Compound	Symmetry	System	Functional	Remark	Result
alpha-quartz GeO2	P3121	N on O's site next to interstitial H, charge +1, C1 symmetry, local vibrational mode: the 3rd highest of 3, an asymmetric Ge-N-Ge stretch, in a phonon gap	r2SCAN	its lab check passed, but had no case like this	harmonic ¹⁴N → ¹⁵N isotope shift for the defect N atom -16.8 1/cm
MgO	Fm-3m	pair made of B at the Mg position and Al at the Mg position (BMg–AlMg), charge +2, Cs symmetry, local vibrational mode: the 2nd highest of 4	r2SCAN	its lab check passed, but had no case like this	isotopic shift Δν in the harmonic approximation (¹⁰B relative to ¹¹B at the B atom of the defect) 41.6 1/cm; ¹⁶O → ¹⁸O isotope shift of the harmonic frequency for an O atom 1.41 Å from the defect B atom -8.7 1/cm
monoclinic Ga2O3	-	pair made of N at the O position and Ca at the Ga position (NO–CaGa), charge +3, at a 6-fold site of Ga and a 3-fold site of O, C1 symmetry, local vibrational mode: the highest of 2	r2SCAN	its lab check passed, but had no case like this	harmonic ¹⁴N → ¹⁵N isotope shift for the defect N atom -20.7 1/cm
cubic Y2O3	Ia-3	pair made of Si at the Y position and Ca at the Y position (SiY–CaY), charge +1, C1 symmetry, local vibrational mode: the 4th highest of 4, mainly a stretch of O-Si	r2SCAN	its lab check passed, but had no case like this	²⁸Si→³⁰Si isotope shift of the harmonic frequency for the defect's Si atom -3.2 1/cm; ¹⁶O → ¹⁸O isotope shift of the harmonic frequency for an O atom 1.69 Å from the defect Si atom -20.5 1/cm
cubic Sc2O3	-	interstitial H atom (H_i), charge -1, C3 symmetry, local vibrational mode: the highest of 2, 2-fold degenerate	r2SCAN	-	H→D isotope shift of the defect's harmonic vibrational frequency -348.8 1/cm; harmonic H/D frequency ratio with the defect's H replaced by D 1.387
hexagonal GaN	-	pair made of an interstitial F atom and B at the Ga position (F_i–B_Ga), charge 0, C1 but nearly Cs symmetry, local vibrational mode: the 2nd highest of 7	r2SCAN	-	isotopic shift Δν in the harmonic approximation (¹⁰B relative to ¹¹B at the B atom of the defect) 2.9 1/cm
bixbyite In2O3	Ia-3	Zr on In's site next to interstitial O, charge -1, C1 symmetry, local vibrational mode: the 2nd highest of 5	r2SCAN	its lab check passed, but had no case like this	ν_harm(¹⁸O) − ν_harm(¹⁶O) for isotopic substitution of the defect O -4.2 1/cm
2H-WSe2	P6_3/mmc	pair made of an interstitial H atom and Ta at the W position (H_i–Ta_W), 2H polytype, at the measured lattice, charge 0, C2v symmetry, local vibrational mode: the highest of 3	r2SCAN	-	H→D isotope shift of the defect's harmonic vibrational frequency -411.0 1/cm; harmonic H/D frequency ratio with the defect's H replaced by D 1.412
CuAu-type In0.5Ga0.5As	-	pair made of an interstitial H atom and the In vacancy (H_i–V_In), In and Ga in alternate (001) planes (the real alloy is mostly random), charge -1, Cs symmetry, local vibrational mode: the 2nd highest of 3, a bend or wag of H across its bond to As	r2SCAN	a nearby empty level may soften the modes too much	H→D isotope shift of the defect's harmonic vibrational frequency -164.2 1/cm; harmonic H/D frequency ratio with the defect's H replaced by D 1.393
diamond-cubic Ge	-	pair made of a substitutional Si atom and a substitutional C atom (SiGe–CGe), at the measured lattice, charge 0, C3v symmetry, local vibrational mode: the 3rd highest of 4, 2-fold degenerate	r2SCAN	-	Δω_harm (¹²C→¹³C at defect C) -0.7 1/cm; ²⁸Si→³⁰Si isotope shift of the harmonic frequency for the defect's Si atom -8.9 1/cm
zinc-blende AlAs	F-43m	Te on As's site next to interstitial H, charge 0, C3v symmetry, local vibrational mode: the 2nd highest of 2, a bend or wag of H across its bond to Al, 2-fold degenerate	r2SCAN	-	H→D isotope shift of the defect's harmonic vibrational frequency -204.8 1/cm; harmonic H/D frequency ratio with the defect's H replaced by D 1.384
rhombohedral LaAlO3	R-3c	pair made of an interstitial H atom and F at the O position (H_i–F_O), charge 0, C1 symmetry, local vibrational mode: the 3rd highest of 3	r2SCAN	less sure, as it changed much in a smaller cell	H→D isotope shift of the defect's harmonic vibrational frequency -346.7 1/cm; harmonic H/D frequency ratio with the defect's H replaced by D 1.370
zincblende CdTe	F-43m	pair made of an interstitial H atom and the Cd vacancy (H_i–V_Cd), charge -1, C3v symmetry, local vibrational mode: the highest of 2, mainly a stretch of Te-H	r2SCAN	-	H→D isotope shift of the defect's harmonic vibrational frequency -596.9 1/cm; harmonic H/D frequency ratio with the defect's H replaced by D 1.408